First-principles data

Formula & Space group & Case & Theory & Remark & Result \\
\hline
Al2PSb & R3m & (11-20) surface, 4.1 Å film & hybrid DFT (HSE06) & - & electron affinity (EA) 3.54 eV \\
Ba4AlInSn2As2 & Pm & - & optB88-vdW & - & V/N 36.8 Å³ per atom \\
rock-salt YBi & Fm-3m & - & DFT (r2SCAN) & - & polycrystalline longitudinal sound velocity 3.691 km s⁻¹; shear sound speed (polycrystalline) 2.155 km s⁻¹; θD from elastic constants 225.1 K \\
PtSeTe & P3m1 & (112̄0) surface, 9.9 Å thick film & DFT (LDA) & doubtful: it includes the strain energy of another functional's geometry & surface energy σ 1.15 J/m^2 \\
Ga5NP3As & R3m & (11-20) surface, 7.5 Å film & HISS & - & calculated Eg (direct) 2.299 eV \\
MgLaSi₂ & I4₁/amd & - & hybrid DFT (HSE06) & - & electronic density of states near the Fermi level (within about 0.4 eV) 0.193 states/eV per atom \\
SnSb2Te4 & R-3m & Mo substituting for Sb, 1 in 8 & r²SCAN+rVV10 & - & cell length a 4.308 Å; unit-cell edge length c 41.91 Å; mean dopant–neighbour distance over the 6 closest atoms 2.864 Å; relative variation of the volume per atom -1.521 % \\
VCr₃ & Cmcm & - & PET-OMat-S (machine-learned potential) & without LO-TO splitting & highest-frequency Γ mode without LO–TO splitting 338 cm-1 \\
Rh₃In & I4/mmm & - & DFT (r2SCAN) & - & V/N 15.1 Å³ per atom \\
Ti₄C₂O & C2/m & - & BEEF-vdW & - & calculated band gap 0.00 eV \\
La₂Rh₃PtP₄ & C222 & Va(La)× center, 30 atoms/cell & DFT (r2SCAN) & - & electronic density of states near the Fermi level (within about 0.4 eV) 0.509 states/eV per atom \\
H₆AlO₄I & C2/c & Hg(Al) center, on 1 of 4 sublattice sites & PBEsol+D3(BJ) & doubtful: it includes the strain energy of another functional's geometry & substitutional energy 9.12 eV \\
MgLaPd₂Ga & I4̄m2 & Ca(La) center, on 1 of 5 sublattice sites & optB88-vdW & - & electronic density of states near the Fermi level (within about 0.4 eV) 0.544 states/eV per atom \\
CoNiCu₂ & P3m1 & (112̄0) surface, 7.4 Å thick film & DFT (r2SCAN) & - & surface energy σ 2.16 J/m^2 \\
Ta₃Ni & Pm3̄n & Nᵢ× center, 32-site supercell, μ_Ni at the Ni-rich limit & DFT (r2SCAN) & - & E_form -0.61 eV \\
HfCo₃Al₂ & P3̄m1 & Hf(Al)× center (next to 3 Al, 8 Co and 3 Hf), 36 atoms/cell & BEEF-vdW & - & electronic density of states near the Fermi level (within about 0.4 eV) 0.498 states/eV per atom; spin polarization near EF 35.46 %; total spin moment per cell 6.981 Bohr magnetons; maximum site-projected spin moment 0.589 Bohr magnetons \\
SrLa₃LiMg & I4/mmm & - & DFT (r2SCAN) & - & V/N 36.1 Å³ per atom \\
Mg₂Pt & I4/mcm & Tl(Mg) center, on 1 of 16 sublattice sites & DFT-PBEsol & - & electronic density of states near the Fermi level (within about 0.4 eV) 0.324 states/eV per atom \\
double perovskite LiLa₂RuO₆ & - & La(Ru)× center, 40 atoms/cell & DFT (r2SCAN) & not the ground state & average outward relaxation of the first-neighbor shell around the defect 0.308 Å; max. displacement of host atoms 0.390 Å \\
HfSnGe₂O₈ & Imm2 & (010) surface, 9.9 Å thick film & DFT (r2SCAN) & - & surface energy σ 1.14 J/m^2 \\
La2NiPtO6 & C2/m & neutral Pt-on-La antisite, 30-atom cell, from the pure elements & hybrid DFT (HSE06) & not the ground state; doubtful & E_form 9.74 eV \\
TaMn4Al3 & P4/mmm & (110) surface, 8.5 Å film & HISS & - & vacuum work function 4.51 eV \\
Y2Pt3PdGa4 & C222 & - & DFT (LDA) & - & electronic density of states near the Fermi level (within about 0.4 eV) 0.546 states/eV per atom \\
Sr₃Bi₂O & Cmcm & (110) surface, 11.3 Å thick film & hybrid DFT (HSE06) & - & calculated band gap 0.00 eV \\
MgAg₃Ga₃ & - & (101̄1)-cut slab, approximately 13 Å thick, indexed in the unit cell of the ordered structure & WC & doubtful & electronic density of states near the Fermi level (within about 0.2 eV) 0.266 states/eV per atom \\
Ca₃Mg₃In₂ & P6̄2m & - & TM & - & electronic density of states near the Fermi level (within about 0.2 eV) 0.608 states/eV per atom \\
YSeO3F & P21/m & (010) surface, 14.0 Å film & r²SCAN+D3(BJ)-ATM & - & electron affinity (EA) 2.47 eV \\
Ti₂CuAl & P3m1 & Zn(Al) center (next to 6 Al, 3 Cu and 3 Ti), on 1 of 8 sublattice sites & DFT (r2SCAN) & - & substitutional energy 0.43 eV \\
PtIn₄Ga & P4/mmm & - & r²SCAN+SOC & - & V/N 23.0 Å³ per atom \\
IrIn₂O₆ & P4₂/mnm & (001) surface, 19.7 Å thick film & MACE-MPA-0 (machine-learned potential) & - & surface energy σ 1.22 J/m^2 \\
GaAl₂As₂Sb & P1 & Va(Al)× center (site 3 of 4), 48 atoms/cell & DFT (r2SCAN) & - & average outward relaxation of the first-neighbor shell around the defect -0.208 Å; max. displacement of host atoms 0.468 Å \\
MnCo2Ga4 & P4/mmm & neutral B interstitial, 28-atom cell & PBEsol+DMFT & - & largest screened d-shell local moment in the paramagnetic phase 2.041 Bohr magnetons; largest unscreened (instantaneous) d-shell local moment 2.658 Bohr magnetons \\